{"compound": "Tl₂O (thallous oxide)", "space_group": "R3̄m, no. 166", "system": "uniaxially strained by -0.75% along [112̄0]", "method": "rev-vdW-DF2", "reciprocal of the direction-averaged inverse hole effective mass [mₑ]": 0.184, "strain energy per atom [meV atom⁻¹]": 0.211, "uniaxial stress σ (positive in tension) [GPa]": -0.305}
{"compound": "As₂CuRb₅", "space_group": "R3̄m, no. 166", "method": "GAM", "heat of formation [eV per atom]": -0.1}
{"compound": "LaAuAg", "space_group": "I4mm", "method": "MACE-MPA-0 (machine-learned potential)", "bulk modulus B0 [GPa]": 62}
{"compound": "Ag₂BiGaSe₄", "space_group": "P1̄, no. 2", "system": "P1̄ configuration", "method": "WC", "me* [mₑ]": 0.28}
{"compound": "SSb", "space_group": "P3̄m1, no. 164", "system": "under biaxial strain of -1% in the (0001) plane", "method": "vdW-DF3-opt2", "atomic volume [Å3/atom]": 25}
{"compound": "Cd₂O₈Pd₂Pt", "space_group": "C2/m, no. 12", "method": "HSE06", "calculated direct band gap [eV]": 2.714, "median optical excitation energy [eV]": 5.913}
{"compound": "CaYPd2Sn2", "space_group": "P-3m1", "method": "PBEsol", "min. optical phonon freq. at Γ (imag. as negative) [cm-1]": 62.39}
{"compound": "Ga₂Hf₂Nb", "space_group": "P4/mbm, no. 127", "method": "LAK", "DOS near EF (about ±0.2 eV) [states/eV per atom]": 0.756}
{"compound": "Mo₂Se₃Te", "space_group": "Cm, no. 8", "method": "BEEF-vdW", "remark": "doubtful: it includes the strain energy of another functional's geometry", "total-energy difference E − E(ordered Pm) [meV atom⁻¹]": 23.61}
{"compound": "Si₂Sn₃", "space_group": "R3̄m, no. 166", "method": "PET-MAD-S 1.6 (machine-learned potential)", "atomic volume [Å3/atom]": 29}
{"compound": "Nb₅Pb", "space_group": "Cmmm, no. 65", "method": "PBEsol", "atomic volume [Å3/atom]": 18}
{"compound": "NbO₆Pb₂Y", "space_group": "C2/m, no. 12", "system": "under biaxial strain of +0.8% in the (001) plane", "method": "HSE06", "atomic volume [Å3/atom]": 14}